The reaction O-H* + Ru(tmm)(CO)3 → O-Ru(CO)3(tmm·H)* (Ru(tmm)(CO)3 = tricarbonyl(trimethylenemethane)ruthenium) at a full inhibitor layer of butanoic acid (bound by nPrCOOH + OH* → C4H7O2* + H2O; 3.4 per nm²) on amorphous SiO2 with 4.1 OH per nm² (1.45 nm² cell, gas at 10 Pa) was studied in transition-state theory on HSE06-D3(BJ)//r2SCAN+rVV10 (remark: not checked against measurements; an unconfirmed saddle; one patch of a glass that a learned potential made; the slab has a lower form; with estimated vibrations), where its log10(k/s⁻¹) from the adsorbed state at 250 °C equals -6.8.